Crystal  Case  Method  Remark  Result
gas-phase reaction GaCl2(OAc) → GaCl2 + OAc  -  PBE0-D3(BJ)  not checked against measurements  bond dissociation enthalpy, ΔH_298 421.3 kJ/mol; ΔrS(298 K, 1 bar) 183 J/(mol K)
the gas-phase reaction Hf(NMe2)4(C2H4) → Hf(NMe2)4 + C2H4  -  ωB97M(2)//PBE0-D3(BJ)  not checked against measurements; a ligand is only loosely held  bond dissociation enthalpy, ΔH_298 11.6 kJ/mol
gas-phase reaction AlMe2(vinyl) → AlMe2 + vinyl  -  PBE0-D3(BJ)  not checked against measurements  bond dissociation enthalpy, ΔH_298 366.2 kJ/mol; ΔrS(298 K, 1 bar) 163 J/(mol K)
gas-phase reaction Lu(OiPr)3 → Lu(OiPr)2 + OiPr  -  PBE0-D3(BJ)  not checked against measurements  bond dissociation enthalpy, ΔH_298 426.7 kJ/mol; ΔrS(298 K, 1 bar) 159 J/(mol K)
gas-phase reaction ReO3(NEtMe) → ReO3 + NEtMe  -  PBE0-D3(BJ)  not checked against measurements  bond dissociation enthalpy, ΔH_298 349.3 kJ/mol; ΔrS(298 K, 1 bar) 187 J/(mol K)
gas-phase reaction SbMe2(NCO) → SbMe2 + NCO  -  PBE0-D3(BJ)  not checked against measurements  bond dissociation enthalpy, ΔH_298 339.5 kJ/mol; ΔrS(298 K, 1 bar) 158 J/(mol K)
the gas-phase reaction HfF2 → HfF + F  -  PBE0-D3(BJ)  not checked against measurements; spin-orbit coupling is treated only roughly  bond dissociation enthalpy, ΔH_298 644.5 kJ/mol; ΔrS(298 K, 1 bar) 117 J/(mol K)
gas-phase reaction SbMe2(hmds) → SbMe2 + hmds  hmds: bis(trimethylsilyl)amido  ωB97M-V//PBE0-D3(BJ)  not checked against measurements  bond dissociation enthalpy, ΔH_298 287.3 kJ/mol; Gibbs free energy of reaction at 298 K and 1 bar 222 kJ/mol; Gibbs free energy of reaction at 500 K and 1 bar 178 kJ/mol; Gibbs free energy of reaction at 700 K and 1 bar 135 kJ/mol
gas-phase reaction Cu(hfac)(thf) → Cu(hfac) + THF  hfac: hexafluoroacetylacetonato, thf: tetrahydrofuran  r2SCAN-D4//PBE0-D3(BJ)  this method missed its lab check  bond dissociation enthalpy, ΔH_298 116.2 kJ/mol
gas-phase reaction Cu(iPr-fmd)2 → Cu(iPr-fmd) + iPr-fmd  iPr-fmd: N,N'-diisopropylformamidinato  r2SCAN-D4//PBE0-D3(BJ)  not checked against measurements  bond dissociation enthalpy, ΔH_298 282.0 kJ/mol
gas-phase reaction TiEt2 → TiEt + Et  -  ωB97M-V//PBE0-D3(BJ)  a ground state's spin is unsure  bond dissociation enthalpy, ΔH_298 239.9 kJ/mol; Gibbs free energy of reaction at 298 K and 1 bar 185 kJ/mol; Gibbs free energy of reaction at 500 K and 1 bar 147 kJ/mol; Gibbs free energy of reaction at 700 K and 1 bar 110 kJ/mol
the gas-phase reaction InBr3(NMe3) → InBr3 + NMe3  -  r2SCAN-D4//PBE0-D3(BJ)  this method missed its lab check  bond dissociation enthalpy, ΔH_298 137.0 kJ/mol